Calculated properties

Crystal & System & Theory & Remark & Result & experimental value \\
\hline
CoSi$_2$(110)/ML WSSe (S side down) junction & - & r2SCAN+rVV10 with HSE06 band edges & this method failed a lab check: a barrier's change between two contacts, against spectra & Φ$_{Bn}$ 0.601 eV; Φ$_{Bp}$ 1.329 eV & - \\
TaPd3 on CdS(10-10) & - & r2SCAN with HSE06 band edges & this method failed its lab check & Φ$_{Bn}$ 0.22 eV; Φ$_{Bp}$ 1.95 eV & - \\
Pt(111) on Ga$_2$O$_3$(100) (β-gallia type) & - & r2SCAN+rVV10 with HSE06 band edges & - & Φ$_{Bn}$ 1.47 eV & Pt on Ga2O3 (β): Schottky barrier for electrons = 1.01 eV (single crystal, (-201) face, Richardson plot) \\
NbSn$_2$/4H-SiC(0001) Schottky contact & - & r2SCAN with HSE06 band edges & this method failed its lab check & Φ$_{Bn}$ 0.63 eV; Φ$_{Bp}$ 2.50 eV & - \\
amorphous Ta$_{0.8}$Mg$_{0.2}$O$_{2.2}$–Si interface & - & r2SCAN with hybrid band edges & a learned potential made the glass; this method failed its lab check & CBO (Ta$_{0.8}$Mg$_{0.2}$O$_{2.2}$ relative to Si) 0.893 eV; VBO (Si relative to Ta$_{0.8}$Mg$_{0.2}$O$_{2.2}$) 3.902 eV & - \\
cubic ZrW$_2$(110) contact to rhombohedral ZnSnF$_6$(01$\bar{1}$2) & - & r2SCAN+rVV10 with HSE06 band edges & this method failed a lab check: a barrier's change between two metals on one substrate & Φ$_{Bn}$ 0.71 eV; Φ$_{Bp}$ 5.61 eV & - \\
CuSe$_2$/H-terminated diamond(001) Schottky contact & - & r2SCAN with HSE06 band edges & this method failed its lab check & Φ$_{Bn}$ 4.88 eV; Φ$_{Bp}$ 0.41 eV & - \\
hexagonal Zr(10$\bar{1}$0) contact to cubic CdTe(110) & - & r2SCAN+rVV10 with HSE06 band edges & this method failed a lab check: a barrier's change between two metals on one substrate & Φ$_{Bn}$ 0.00 eV; Φ$_{Bp}$ 1.29 eV & - \\
TaPd$_3$/Ge(111) Schottky contact & - & r2SCAN with HSE06 band edges & this method failed its lab check & Φ$_{Bn}$ 0.65 eV; Φ$_{Bp}$ 0.01 eV & - \\
orthorhombic PtSi(101) contact to cubic KMgH$_3$(110) & - & r2SCAN+rVV10 with HSE06 band edges & this method failed a lab check: a barrier's change between two metals on one substrate & Φ$_{Bn}$ 1.52 eV; Φ$_{Bp}$ 2.09 eV & - \\
monoclinic NbTe$_2$(20$\bar{1}$) contact to trigonal CaZn$_2$As$_2$(0001) & - & r2SCAN+rVV10 with HSE06 band edges & this method failed a lab check: a barrier's change between two metals on one substrate & Φ$_{Bn}$ 1.30 eV; Φ$_{Bp}$ -0.09 eV & - \\
P substituting for Ge at the TiGe$_2$(010)/Ge(001) interface & 2D concentration of 1.24×10¹⁴ atoms per cm² & r2SCAN meta-GGA & the Fermi level reaches a band edge; an idealized interface; this method failed its lab check & electron Schottky barrier height 0.31 eV; p-type Schottky barrier height 0.04 eV & - \\
amorphous Ga1O1.29N0.14 on monolayer WS2 & - & r2SCAN with hybrid band edges & a learned potential made the glass; this method failed its lab check & CBO (Ga$_1$O$_{1.29}$N$_{0.14}$ relative to WS$_2$) -0.213 eV; VBO (WS$_2$ relative to Ga$_1$O$_{1.29}$N$_{0.14}$) 2.412 eV & - \\
amorphous La0.9Sr0.1O1.45 on GaN & - & r2SCAN with hybrid band edges & a learned potential made the glass; this method failed a lab check: barrier for electrons & CBO (La$_{0.9}$Sr$_{0.1}$O$_{1.45}$ relative to GaN) 1.575 eV & - \\
IrSi/GaN(000$\bar{1}$) Schottky contact & - & r2SCAN with HSE06 band edges & this method failed its lab check & Φ$_{Bn}$ 0.78 eV; Φ$_{Bp}$ 2.38 eV & - \\
TiRh$_3$/AlP(001) Schottky contact & - & r2SCAN with HSE06 band edges & this method failed its lab check & Φ$_{Bn}$ 0.70 eV; Φ$_{Bp}$ 1.55 eV & - \\